orthorhombic Al$_{4}$PAs$_{3}$ in Amm2, #38, neutral Al-site vacancy (V$_{Al}$) (next to 4 As), 64-atom cell by r²SCAN → maximum site-projected spin moment 0.250 μ_B
monoclinic La$_{4}$S$_{5}$O in Cm, #8 by MACE-MPA-0 (machine-learned potential) → bulk modulus B$_{0}$ 59 GPa
MoN in P63/mmc, (10-10) surface, 9.8 Å film by r²SCAN → work function φ 4.81 eV; vs experiment: MoN (phase not stated): work function = 5.33 eV (capacitor top electrode material)
(11$\bar{2}$0)-oriented trigonal BaMg$_{2}$P$_{2}$ surface in P$\bar{3}$m1, #164, 11.0 Å film by PBE+D4 → electron affinity χ 2.85 eV
(10$\bar{1}$0)-oriented trigonal Ta$_{2}$NbC$_{3}$ surface in P$\bar{3}$m1, #164, 8.2 Å film by PBEsol → surface formation energy 3.62 J/m²
hexagonal TaNbP$_{2}$ in P$\bar{6}$m2, #187 by PBE → unit-cell parameter a 3.322 angstrom, unit cell dimension c 6.683 angstrom
InGaSSe, neutral Se vacancy in a sheet, 36-atom cell by optB86b-vdW → calculated maximum gap around the Fermi energy 0.740 eV, calculated occupied-unoccupied gap 0.740 eV
Co, (0001) film, about 8 Å thick, with Ir for the outermost Co by PBEsol → density of states within about 0.2 eV of the Fermi energy 1.119 states/eV per atom, spin polarization P close to the Fermi level -4.98 %, maximum site-projected spin moment 1.646 μ_B
rhombohedral SnGe in R$\bar{3}$m, #166 by PET-OMat-S (machine-learned potential) → E$_{form}$ 0.10 eV per atom
orthorhombic BaMoO$_{3}$ in Cmmm, #65, Sc-on-Mo substitution (Sc$_{Mo}$), under +2% of biaxial strain in the (110) plane (on the ordered crystal's own axes), 16.7% Sc by PBEsol → unit-cell parameter a 5.625 angstrom, b 5.786 angstrom, unit cell dimension c 4.091 angstrom, average distance from the dopant site to its 6 nearest neighbors 2.097 angstrom, relative change in volume per atom 0.908 %
1T-PtSe$_{2}$, In-on-Pt substitution (In$_{Pt}$), 1 in 9 by rev-vdW-DF2 → substitution energy 0.40 eV
(11$\bar{2}$0)-oriented trigonal AuGaTe$_{2}$ surface in P3m1, #156, 4.4 Å film by optB88-vdW (remark: doubtful: it includes the strain energy of another functional's geometry) → surface formation energy 0.16 J/m²
(100)-oriented tetragonal SrNi$_{2}$Ge$_{2}$ surface in I4/mmm, #139, 4.1 Å film by vdW-DF-C09 → work function φ 3.43 eV
Nb2C in P-3m1, (11-20) surface, 4.7 Å film by PBE → work function φ 3.40 eV
BiTaS4 in P-6m2, Ge substituting for Bi, 1 in 4 by optB88-vdW → density of states within about 0.4 eV of the Fermi energy 0.596 states/eV per atom
Al2GaInN4 in #6, neutral missing N atom (site 3 of 4), 32-site supercell by PBEsol → average outward relaxation of the first-neighbor shell around the defect -0.008 angstrom, maximum atomic displacement in the host lattice 0.385 angstrom